Simulation summary

NiGa2Al6 in P-62m / hybrid DFT (HSE06) / calculated electronic band gap 0.00 eV
tetragonal CoGa$_{2}$ in P4/mmm, No. 123, biaxially strained by -2% in the (110) plane / MACE-MPA-0 (machine-learned potential) / V/N 14.5 A^3/atom
tetragonal Sr$_{2}$CuZnN in P4/mmm, No. 123 / DFT (PBEsol) / wavenumber of the lowest-lying optical phonon at the Brillouin zone centre (negative if imaginary) 57.23 cm-1
Ga5N3As2 in R3m, on the lattice of Ga5N3P2 / DFT (r2SCAN) / wavenumber of the lowest-lying optical phonon at the Brillouin zone centre (negative if imaginary) 43.69 cm-1